DFT results

wurtzite zinc oxide, Si hopping between interstitial positions, path: the lowest for long-range travel within one plane, charge +4 by hybrid DFT (HSE06) (remark: a rival form or path lies close; not checked against measurements) -> volume of migration, defined as +∂Em/∂p 12.5 Å^3, biaxial strain sensitivity of the activation energy for migration, (001) plane, tension positive -46 meV/%, lower limit over orientations of the slope of hopping barrier versus tensile strain, uniaxial loading along [100] -60 meV/%, maximum strain derivative of the migration barrier over orientations, uniaxial stress along [100] (tensile strain positive) 11 meV/%
MnP-type NiSi (Pnma), B migration by the vacancy mechanism, path: the lowest for long-range travel along one line, on Si's site, paired with a vacancy of Si by RPBE (remark: a rival form or path lies close; not checked against measurements) -> volume of migration, defined as +∂Em/∂p 3.2 Å^3, biaxial strain sensitivity of the activation energy for migration, (001) plane, tension positive 3 meV/%, strain derivative of the migration barrier for uniaxial stress along [100] (tensile strain positive) -33 meV/%
tungsten (Im-3m), vacancy-assisted diffusion of substitutional Ag on W sites, path: the lowest for long-range travel by RPBE (remark: the same calculation in PBEsol missed its lab check) -> volume of migration, defined as +∂Em/∂p 1.0 Å^3, rate of change of the diffusion barrier with equibiaxial tensile strain in the (110) plane, lowest value over orientations -93 meV/%, highest slope of migration energy vs. tensile biaxial strain in the (110) plane among hop orientations 49 meV/%, lower limit over orientations of the slope of hopping barrier versus tensile strain, uniaxial loading along [100] -9 meV/%, maximum strain derivative of the migration barrier over orientations, uniaxial stress along [100] (tensile strain positive) -7 meV/%
baddeleyite-type hafnium oxide, vacancy-assisted diffusion of substitutional Si on Hf sites, path: the lowest for long-range travel along one line, charge -4 by DFT (r2SCAN) (remark: a rival form or path lies close; not checked against measurements) -> volume of migration, defined as +∂Em/∂p -13.3 Å^3, biaxial strain sensitivity of the activation energy for migration, (001) plane, tension positive 143 meV/%, strain derivative of the migration barrier for uniaxial stress along [100] (tensile strain positive) -5 meV/%
bixbyite indium oxide (Ia-3), Co hopping between interstitial positions, path: the lowest for long-range travel, charge +2 by DFT (r2SCAN) (remark: a rival form or path lies close; not checked against measurements) -> volume of migration, defined as +∂Em/∂p 6.0 Å^3
4H-silicon carbide, H hopping between interstitial positions, path: the lowest for long-range travel within one plane, charge +1 by DFT (r2SCAN) (remark: a rival form or path lies close; not checked against measurements) -> volume of migration, defined as +∂Em/∂p -0.8 Å^3, biaxial strain sensitivity of the activation energy for migration, (001) plane, tension positive 38 meV/%, lower limit over orientations of the slope of hopping barrier versus tensile strain, uniaxial loading along [100] -10 meV/%, maximum strain derivative of the migration barrier over orientations, uniaxial stress along [100] (tensile strain positive) 65 meV/%
rutile GeO2 (P42/mnm), As migration by the interstitial mechanism, path: the lowest for long-range travel along one line, charge +3 by DFT (r2SCAN) (remark: a rival form or path lies close; not checked against measurements) -> volume of migration, defined as +∂Em/∂p 2.6 Å^3, biaxial strain sensitivity of the activation energy for migration, (001) plane, tension positive -275 meV/%, lower limit over orientations of the slope of hopping barrier versus tensile strain, uniaxial loading along [100] -150 meV/%, maximum strain derivative of the migration barrier over orientations, uniaxial stress along [100] (tensile strain positive) 4 meV/%
zinc-blende GaAs (F-43m), Si migration by the vacancy mechanism, path: the lowest for long-range travel, on Ga's site, paired with a vacancy of Ga, charge -2 by DFT (r2SCAN) (remark: this method missed its lab check) -> volume of migration, defined as +∂Em/∂p -0.8 Å^3, rate of change of the diffusion barrier with equibiaxial tensile strain in the (001) plane, lowest value over orientations -48 meV/%, highest slope of migration energy vs. tensile biaxial strain in the (001) plane among hop orientations 108 meV/%, lower limit over orientations of the slope of hopping barrier versus tensile strain, uniaxial loading along [110] -28 meV/%, maximum strain derivative of the migration barrier over orientations, uniaxial stress along [110] (tensile strain positive) 59 meV/%
diamond cubic Si (Fd-3m), As migration by the interstitial mechanism, path: the lowest for long-range travel, charge -1 by DFT (r2SCAN) (remark: this method missed its lab check) -> volume of migration, defined as +∂Em/∂p 1.3 Å^3, rate of change of the diffusion barrier with equibiaxial tensile strain in the (001) plane, lowest value over orientations -114 meV/%, highest slope of migration energy vs. tensile biaxial strain in the (001) plane among hop orientations 198 meV/%, lower limit over orientations of the slope of hopping barrier versus tensile strain, uniaxial loading along [110] -57 meV/%, maximum strain derivative of the migration barrier over orientations, uniaxial stress along [110] (tensile strain positive) 110 meV/%
niobium (Im-3m), C hopping between interstitial positions, path: the lowest for long-range travel by DFT (PBEsol) (remark: an unconfirmed saddle; this method missed its lab check) -> volume of migration, defined as +∂Em/∂p 0.8 Å^3
hcp Ru (P63/mmc), Pd migration by the vacancy mechanism, path: the lowest for long-range travel, on Ru's site, paired with a vacancy of Ru by DFT (r2SCAN) (remark: a rival form or path lies close; the same calculation in PBEsol missed its lab check) -> volume of migration, defined as +∂Em/∂p 2.6 Å^3, biaxial strain sensitivity of the activation energy for migration, (001) plane, tension positive -84 meV/%, lower limit over orientations of the slope of hopping barrier versus tensile strain, uniaxial loading along [100] -56 meV/%, maximum strain derivative of the migration barrier over orientations, uniaxial stress along [100] (tensile strain positive) 19 meV/%
alpha-Ti (P63/mmc), O migration by the interstitial mechanism, path: the lowest for long-range travel by DFT (PBEsol) (remark: this method missed its lab check) -> volume of migration, defined as +∂Em/∂p 4.4 Å^3, biaxial strain sensitivity of the activation energy for migration, (001) plane, tension positive -46 meV/%, lower limit over orientations of the slope of hopping barrier versus tensile strain, uniaxial loading along [100] -33 meV/%, maximum strain derivative of the migration barrier over orientations, uniaxial stress along [100] (tensile strain positive) -3 meV/%
fcc iridium (Fm-3m), vacancy-assisted diffusion of substitutional Ta on Ir sites, path: the lowest for long-range travel by RPBE (remark: a rival form or path lies close; the same calculation in PBEsol missed its lab check) -> volume of migration, defined as +∂Em/∂p 3.5 Å^3, rate of change of the diffusion barrier with equibiaxial tensile strain in the (111) plane, lowest value over orientations -156 meV/%, highest slope of migration energy vs. tensile biaxial strain in the (111) plane among hop orientations -61 meV/%, lower limit over orientations of the slope of hopping barrier versus tensile strain, uniaxial loading along [100] -187 meV/%, maximum strain derivative of the migration barrier over orientations, uniaxial stress along [100] (tensile strain positive) 67 meV/%
bcc molybdenum, vacancy-assisted diffusion of substitutional Zn on Mo sites, path: the lowest for long-range travel by DFT (PBEsol) (remark: this method missed its lab check) -> volume of migration, defined as +∂Em/∂p 0.2 Å^3, rate of change of the diffusion barrier with equibiaxial tensile strain in the (110) plane, lowest value over orientations -45 meV/%, highest slope of migration energy vs. tensile biaxial strain in the (110) plane among hop orientations 43 meV/%, lower limit over orientations of the slope of hopping barrier versus tensile strain, uniaxial loading along [100] -4 meV/%, maximum strain derivative of the migration barrier over orientations, uniaxial stress along [100] (tensile strain positive) 2 meV/%
monoclinic zirconia (P2_1/c), vacancy-assisted diffusion of substitutional Ti on Zr sites, path: the lowest for long-range travel along one line, charge -4 by DFT (PBEsol) (remark: a rival form or path lies close; not checked against measurements) -> volume of migration, defined as +∂Em/∂p 1.5 Å^3, biaxial strain sensitivity of the activation energy for migration, (001) plane, tension positive -78 meV/%, strain derivative of the migration barrier for uniaxial stress along [100] (tensile strain positive) -7 meV/%
wurtzite BeO (P63mc), As migration by the interstitial mechanism, path: the lowest for long-range travel, charge -1 by DFT (r2SCAN) (remark: a rival form or path lies close; not checked against measurements) -> volume of migration, defined as +∂Em/∂p 1.1 Å^3, biaxial strain sensitivity of the activation energy for migration, (001) plane, tension positive -20 meV/%, lower limit over orientations of the slope of hopping barrier versus tensile strain, uniaxial loading along [100] -48 meV/%, maximum strain derivative of the migration barrier over orientations, uniaxial stress along [100] (tensile strain positive) 25 meV/%
cubic Y2O3 (Ia-3), Si migration by the vacancy mechanism, path: the lowest for long-range travel, on Y's site, paired with a vacancy of Y, charge -2 by DFT (PBEsol) (remark: a rival form or path lies close; not checked against measurements) -> volume of migration, defined as +∂Em/∂p -7.1 Å^3, rate of change of the diffusion barrier with equibiaxial tensile strain in the (001) plane, lowest value over orientations -16 meV/%, highest slope of migration energy vs. tensile biaxial strain in the (001) plane among hop orientations 185 meV/%, lower limit over orientations of the slope of hopping barrier versus tensile strain, uniaxial loading along [110] -42 meV/%, maximum strain derivative of the migration barrier over orientations, uniaxial stress along [110] (tensile strain positive) 179 meV/%
alpha-aluminum, vacancy-assisted diffusion of substitutional Ta on Al sites, path: the lowest for long-range travel by DFT (PBEsol) (remark: this method missed its lab check) -> volume of migration, defined as +∂Em/∂p 0.9 Å^3, rate of change of the diffusion barrier with equibiaxial tensile strain in the (111) plane, lowest value over orientations -22 meV/%, highest slope of migration energy vs. tensile biaxial strain in the (111) plane among hop orientations 11 meV/%, lower limit over orientations of the slope of hopping barrier versus tensile strain, uniaxial loading along [100] -88 meV/%, maximum strain derivative of the migration barrier over orientations, uniaxial stress along [100] (tensile strain positive) 42 meV/%
monoclinic gallium oxide, Mn hopping between interstitial positions, path: the lowest for long-range travel along one line, charge +2 by DFT (r2SCAN) (remark: a rival form or path lies close; not checked against measurements) -> volume of migration, defined as +∂Em/∂p -3.7 Å^3
ordered Hf0.5Zr0.5O2 (Pc), Fe hopping between interstitial positions, an ordered alloy, path: the lowest for long-range travel along one line, charge +3 by DFT (PBEsol) (remark: a change of spin could lower the barrier; a rival form or path lies close; not checked against measurements) -> volume of migration, defined as +∂Em/∂p -3.1 Å^3
fcc copper, vacancy-assisted diffusion of substitutional Mo on Cu sites, path: the lowest for long-range travel by DFT (r2SCAN) (remark: a rival form or path lies close; the same calculation in PBEsol missed its lab check) -> volume of migration, defined as +∂Em/∂p 0.4 Å^3, rate of change of the diffusion barrier with equibiaxial tensile strain in the (111) plane, lowest value over orientations -45 meV/%, highest slope of migration energy vs. tensile biaxial strain in the (111) plane among hop orientations 35 meV/%, lower limit over orientations of the slope of hopping barrier versus tensile strain, uniaxial loading along [100] -66 meV/%, maximum strain derivative of the migration barrier over orientations, uniaxial stress along [100] (tensile strain positive) 32 meV/%
low quartz (silica), Ga hopping between interstitial positions, path: the lowest for long-range travel along one line, charge +3 by DFT (r2SCAN) (remark: a rival form or path lies close; not checked against measurements) -> volume of migration, defined as +∂Em/∂p -3.6 Å^3, biaxial strain sensitivity of the activation energy for migration, (001) plane, tension positive -15 meV/%, lower limit over orientations of the slope of hopping barrier versus tensile strain, uniaxial loading along [100] -26 meV/%, maximum strain derivative of the migration barrier over orientations, uniaxial stress along [100] (tensile strain positive) 29 meV/%
C54 titanium disilicide (Fddd), vacancy-assisted diffusion of substitutional Cr on Ti sites, path: the lowest for long-range travel along one line by DFT (r2SCAN) (remark: a rival form or path lies close; not checked against measurements) -> volume of migration, defined as +∂Em/∂p 9.3 Å^3, biaxial strain sensitivity of the activation energy for migration, (001) plane, tension positive -136 meV/%, strain derivative of the migration barrier for uniaxial stress along [100] (tensile strain positive) -55 meV/%
InGaZnO4 (P2/m), Pt migration by the interstitial mechanism, with its cations ordered, path: the lowest for long-range travel along one line, charge +2 by DFT (PBEsol) (remark: a rival form or path lies close; not checked against measurements) -> volume of migration, defined as +∂Em/∂p 1.7 Å^3, biaxial strain sensitivity of the activation energy for migration, (001) plane, tension positive 42 meV/%, strain derivative of the migration barrier for uniaxial stress along [100] (tensile strain positive) -22 meV/%
rock-salt TiN (Fm-3m), B migration by the interstitial mechanism, path: the lowest for long-range travel by DFT (PBEsol) (remark: a rival form or path lies close; not checked against measurements) -> volume of migration, defined as +∂Em/∂p 1.9 Å^3, rate of change of the diffusion barrier with equibiaxial tensile strain in the (001) plane, lowest value over orientations -161 meV/%, highest slope of migration energy vs. tensile biaxial strain in the (001) plane among hop orientations -6 meV/%, lower limit over orientations of the slope of hopping barrier versus tensile strain, uniaxial loading along [100] -67 meV/%, maximum strain derivative of the migration barrier over orientations, uniaxial stress along [100] (tensile strain positive) 62 meV/%
rock-salt TiC (Fm-3m), N migration by the vacancy mechanism, path: the lowest for long-range travel, on C's site, paired with a vacancy of C by DFT (PBEsol) (remark: a rival form or path lies close; not checked against measurements) -> volume of migration, defined as +∂Em/∂p 7.6 Å^3, rate of change of the diffusion barrier with equibiaxial tensile strain in the (001) plane, lowest value over orientations -323 meV/%, highest slope of migration energy vs. tensile biaxial strain in the (001) plane among hop orientations -136 meV/%, lower limit over orientations of the slope of hopping barrier versus tensile strain, uniaxial loading along [100] -132 meV/%, maximum strain derivative of the migration barrier over orientations, uniaxial stress along [100] (tensile strain positive) 21 meV/%
wurtzite gallium nitride, F hopping between interstitial positions, path: the lowest for long-range travel along one line, charge -1 by hybrid DFT (HSE06) (remark: a rival form or path lies close; not checked against measurements) -> volume of migration, defined as +∂Em/∂p 2.3 Å^3, biaxial strain sensitivity of the activation energy for migration, (001) plane, tension positive -231 meV/%, strain derivative of the migration barrier for uniaxial stress along [100] (tensile strain positive) -79 meV/%
nickel (Fm-3m), vacancy-assisted diffusion of substitutional Pt on Ni sites, path: the lowest for long-range travel by DFT (PBEsol) (remark: a rival form or path lies close; the same calculation in RPBE missed its lab check) -> volume of migration, defined as +∂Em/∂p 1.0 Å^3, rate of change of the diffusion barrier with equibiaxial tensile strain in the (111) plane, lowest value over orientations -45 meV/%, highest slope of migration energy vs. tensile biaxial strain in the (111) plane among hop orientations 4 meV/%, lower limit over orientations of the slope of hopping barrier versus tensile strain, uniaxial loading along [100] -99 meV/%, maximum strain derivative of the migration barrier over orientations, uniaxial stress along [100] (tensile strain positive) 44 meV/%
diamond-cubic germanium (Fd-3m), Ta hopping between interstitial positions, path: the lowest for long-range travel, charge +2 by hybrid DFT (HSE06) (remark: the same calculation in r2SCAN missed its lab check) -> volume of migration, defined as +∂Em/∂p 14.9 Å^3, biaxial strain sensitivity of the activation energy for migration, (001) plane, tension positive -88 meV/%, lower limit over orientations of the slope of hopping barrier versus tensile strain, uniaxial loading along [110] -51 meV/%, maximum strain derivative of the migration barrier over orientations, uniaxial stress along [110] (tensile strain positive) -35 meV/%
anatase titanium dioxide, Co hopping between interstitial positions, path: the lowest for long-range travel, charge +3 by hybrid DFT (HSE06) (remark: a rival form or path lies close; not checked against measurements) -> volume of migration, defined as +∂Em/∂p 1.2 Å^3
silver (Fm-3m), H hopping between interstitial positions, path: the lowest for long-range travel by DFT (PBEsol) (remark: a rival form or path lies close; this method missed its lab check) -> volume of migration, defined as +∂Em/∂p 1.9 Å^3, rate of change of the diffusion barrier with equibiaxial tensile strain in the (111) plane, lowest value over orientations -37 meV/%, highest slope of migration energy vs. tensile biaxial strain in the (111) plane among hop orientations -8 meV/%, strain derivative of the migration barrier for uniaxial stress along [100] (tensile strain positive) -2 meV/%
CuAu-I ordered In0.5Ga0.5As (P-4m2), O hopping between interstitial positions, an ordered alloy, path: the lowest for long-range travel within one plane, charge 0 by DFT (r2SCAN) (remark: a rival form or path lies close; not checked against measurements) -> volume of migration, defined as +∂Em/∂p 1.1 Å^3, biaxial strain sensitivity of the activation energy for migration, (001) plane, tension positive -39 meV/%, slope of the migration barrier with tensile strain under uniaxial stress along [100] of the tetragonal cell -19 meV/%